Simulation summary

Formula & Symmetry & System & Method & Remark & Result \\
\hline
an isolated pair of neutral Br and Rh atoms & - & lowest electronic state found, the interaction energy over the bare nuclei's repulsion & scalar-relativistic r²SCAN & not checked against measurements & screening function φ(1.5 Å) 0.000964; screening function φ(1.6 Å) 0.000549; screening function φ(1.8 Å) 5.09e-05; screening function φ(2 Å) -0.000187; screening function φ(2.2 Å) -0.000305 \\
substrate-free HfO$_2$ film 5 cation layers thick, cut parallel to the (111) plane of the non-polar Pbcn crystal & - & indexed on a 4.9 × 5.7 × 5.2 Å cell, with 1 HF taken up on each face per 48 Å² cell & r²SCAN+rVV10 & not checked against measurements & cation interlayer relaxation Δd_1,2 vs. bulk (counted from the surface inward, top and bottom averaged) -0.1 %; cation interlayer relaxation Δd_2,3 vs. bulk (counted from the surface inward, top and bottom averaged) 0.2 % \\
H$_2$O adsorbed on silanol-terminated α-quartz SiO$_2$(0001), 9.7 geminal Si–OH nm⁻² & - & coverage 0.70 per nm², intact & r²SCAN+rVV10 & this method missed its lab check & adsorption energy, defined as E(adsorbate/surface) − E(surface) − E(free adsorbate) -0.53 eV \\
amorphous InGaZnO_x (In/Ga/Zn molar ratio 2/1/2) & - & O atom (of those within 4 Å) whose 1s level changes most at an O vacancy holding two H (charge 0) & LAK ΔSCF on r²SCAN geometries & not checked against measurements; a learned potential made the glass; some sites include a lasting rearrangement of the glass & O 1s core-level shift (CLS) averaged over 4 sites and referenced to the mean O binding energy in the defect-free film 0.00 eV; O 1s chemical shift with respect to the average O 1s binding energy in the defect-free film, lowest of 4 sites -0.78 eV; O 1s core-level shift (CLS) from the mean O 1s BE of the defect-free film, maximum across 4 sites 0.74 eV; 1σ width of the O 1s core-level shift (CLS) distribution for 4 sites 0.63 eV \\
gas-phase reaction SiH3N(C(CH3)(NCH3))(CH3) → SiH3N(C(CH3)(N))(CH3) + CH3 & - & - & ωB97M-V//PBE0-D3(BJ) & not checked against measurements & Δ$_r$H(298 K) 329.4 kJ mol⁻¹ \\
AlRu & No. 221 & Hf_Ru at the (110) APB, with a shift of 1/2[1-11], after sliding sideways from the ideal structure & r2SCAN & not checked against measurements & E$_{seg}$ at the site nearest the fault plane, negative for binding 0.120 eV; segregation energy at the lowest-energy site near the fault (negative = bound) -0.028 eV \\
reaction Ru(Me-amd)* + O* → Ru* + CH3NC(CH3)(O)NCH3* on Ru(10-11) & - & Me-amd: N,N'-dimethylacetamidinate & RPBE//rev-vdW-DF2 & this method puts whole depositions too far uphill & ΔE$_r$ (each adsorbed species calculated separately) 0.76 eV \\
gas-phase reaction SnH3Me → SnH2 + CH4 & - & - & PBE0-D3(BJ) & not checked against measurements & Δ‡H at 298 K (one step) 222.4 kJ mol⁻¹; one-step activation entropy at 298 K and 1 bar 13 J/(mol K) \\